DFT results

Pt [Fm-3m], Nb on Pt's site at the top of the slip by 1/6[11-2] on (111); PBEsol on r2SCAN geometries (remark: not checked against measurements); segregation energy at the site closest to the fault plane (negative = bound) -0.073 eV; minimum segregation energy among sites near the fault, negative if attractive -0.092 eV
monoclinic hafnium(IV) oxide, vacancy–scandium complex (V_{O}–Sc_{Hf}), charge +2, spin 1/2, on the O site with 3 Hf at a mean 2.08 Å, about C1 symmetry, nucleus: O with 2 Hf at 2.04 to 2.16 Å and 1 Sc at 2.10 Å, 2.53 Å from the atom with the most spin; DD-PBE0 on HSE06 geometries; isotropic hyperfine interaction with the oxygen-17 nucleus -20.2 MHz; anisotropic part b of the ¹⁷O hyperfine interaction (A∥ = a_iso + 2b) -19.3 MHz; C_Q(¹⁷O) 1.86 MHz; spin density integrated over the atom's Voronoi cell 0.114 electrons
oxygen interstitial (O_i) in amorphous Ga-Zn oxide with Ga:Zn = 1:5, site where the 0 charge state forms a peroxide anion, one O coordinated to three Zn at 2.02, 2.03 and 2.10 Å, the other to two Zn at 1.96 and 2.16 Å; r2SCAN (remark: a learned potential made the glass; not checked against measurements, and a related check on crystals missed; a single hole may be bound too weakly; one site in one model; a lower form exists; includes a lasting rearrangement of the glass); (2-/-) thermodynamic transition level below the conduction band edge 0.84 eV; (2-/-) thermodynamic transition level above the valence band edge 0.45 eV
3R-MoS2 [R3m], Li on Mo's site; DD-RSH-CAM; r_min(Li–S), charge state q = 0 2.47 angstrom; Li displacement from the ideal lattice site, charge state 0 0.06 angstrom; r_min(Li–S), charge state q = -1 2.47 angstrom; Li displacement from the ideal lattice site, charge state -1 0.02 angstrom; r_min(Li–S), charge state q = -2 2.46 angstrom; Li displacement from the ideal lattice site, charge state -2 0.04 angstrom
Ge at the coincidence interface of Mo(110) with Ti-terminated TiN(111), one solute atom per 0.98 nm², matched at 14:13 surface cells, rotated by 0.8°, TiN strained by 0.2% and -2.7%; r2SCAN (remark: not checked against measurements; an idealized interface, with no sites tried inside the TiN); free-surface segregation energy of a solute from a substitutional site in bulk Mo to the Mo fracture surface (negative if bound) -1.65 eV
TS of water-induced Sc–O bond cleavage in ScCl2(H2O)–OSc(OH)2(H2O), a Sc2O3 cluster model, in aqueous solution, 3 further explicit waters, in pure water, hydrolysis; at this point: Sc-O breaks; ωB97M-V/SMD//B3LYP-D4; Sc–O(leaving group) Wiberg bond index 0.06; intrinsic atomic orbital (IAO) charge on the Sc center 1.19 e; IAO charge q(O) of the leaving atom -0.84 e
In2O3 with an amorphous structure, In atom (bonded to 6 O; 3.81 Å from the defect) at an O vacancy holding one H (charge +1; as H on metal; the missing O was bonded to 4 In; nearest metals In at 2.0 Å, In at 2.4 Å, In at 2.5 Å, In at 2.6 Å and In at 3.4 Å); LAK on r2SCAN geometries (remark: such values missed their lab check, which had only other elements; a learned potential made the glass); ¹¹⁵In nuclear quadrupole coupling constant (C_Q) 167 MHz
HfS2-supported HfSSe layer (Se-Hf-S bottom to top) under the AbC AbC → AbC BcA sliding transition, stacking written from the bottom layer up, anion sites capitalized, lattice mismatch fully accommodated by strain; r2SCAN+rVV10 (remark: not checked against measurements); lattice parameter a 3.656 angstrom; equibiaxial strain in the HfS2 layer 0.80 %; biaxial strain ε of the HfSSe layer (Se-Hf-S from the bottom) -0.83 %; magnitude of ΔV across a lone HfSSe layer on this lattice 0.040 V; change in the electrostatic potential offset (upper vacuum plateau minus lower) 29.8 mV; reversible 2D polarisation P_⊥ (half the absolute change in perpendicular dipole moment per unit area) 0.132 pC/m